First-principles data

At the r²SCAN+rVV10 level, K2AgAuS2 (space group C2/m, #12) shows an electron DOS mass mde of 0.76 m_e, a conduction-band effective DOS at 300 K of 1.7e+19 cm⁻³, a ΔE to next CB of 0.07 eV, a hole eff. mass of 1.2 m_e, a hole density-of-states effective mass of 1.3 m_e and a valence band effective density of states Nv at 300 K of 3.7e+19 cm⁻³.

According to r²SCAN, NpPtSb (space group F-43m, #216) has an electron DOS mass mde of 0.055 m_e, a conduction-band effective DOS at 300 K of 3.2e+17 cm⁻³, a ΔE to next CB (same spin) of 0.24 eV, a hole eff. mass of 0.37 m_e, a hole density-of-states effective mass of 0.81 m_e and a valence band effective density of states Nv at 300 K of 1.8e+19 cm⁻³.

At the r²SCAN+rVV10 level, ordered AlSb0.5P0.5 (space group I-42d, #122) shows an electron DOS mass mde of 0.57 m_e, a conduction-band effective DOS at 300 K of 1.1e+19 cm⁻³, a ΔE to next CB of 0.00 eV, a hole eff. mass of 0.59 m_e, a hole density-of-states effective mass of 0.80 m_e and a valence band effective density of states Nv at 300 K of 1.8e+19 cm⁻³.

At the r²SCAN level, γ-MnS (space group P63mc, #186) shows an electron DOS mass mde of 3.2 m_e, a conduction-band effective DOS at 300 K of 1.4e+20 cm⁻³, a ΔE to next CB (same spin) of 0.00 eV, a hole eff. mass of 3.9 m_e, a hole density-of-states effective mass of 6.6 m_e and a valence band effective density of states Nv at 300 K of 4.3e+20 cm⁻³.

According to r²SCAN, KBiHg2F8 (space group Pmmm, #47) has an electron DOS mass mde of 1.2 m_e, a conduction-band effective DOS at 300 K of 3.4e+19 cm⁻³, a ΔE to next CB of 1.23 eV, a hole eff. mass of 3.6 m_e, a hole density-of-states effective mass of 6.1 m_e and a valence band effective density of states Nv at 300 K of 3.7e+20 cm⁻³.

According to r²SCAN+U, CuCo5O8 (space group R-3m, #166) has an electron DOS mass mde of 4.8 m_e, a conduction-band effective DOS at 300 K of 2.6e+20 cm⁻³, a ΔE to next CB (same spin) of 0.24 eV, a hole eff. mass of 2.5 m_e, a hole density-of-states effective mass of 4.1 m_e and a valence band effective density of states Nv at 300 K of 2.1e+20 cm⁻³.

At the r²SCAN level, Li6TeS2 (space group I4/mmm, #139) shows an electron DOS mass mde of 0.74 m_e, a conduction-band effective DOS at 300 K of 1.6e+19 cm⁻³, a ΔE to next CB of 0.67 eV, a hole eff. mass of 0.79 m_e, a hole density-of-states effective mass of 4.6 m_e and a valence band effective density of states Nv at 300 K of 2.5e+20 cm⁻³.

According to r²SCAN, CeZn3As3 (space group Ama2, #40) has an electron DOS mass mde of 1.0 m_e, a conduction-band effective DOS at 300 K of 2.7e+19 cm⁻³, a ΔE to next CB (same spin) of 0.00 eV, a hole eff. mass of 38 m_e, a hole density-of-states effective mass of 15 m_e and a valence band effective density of states Nv at 300 K of 1.5e+21 cm⁻³.